Sr₂ZrRuO₆ (I4/m) by DFT (PBE) → volume 13.3 Å³ per atom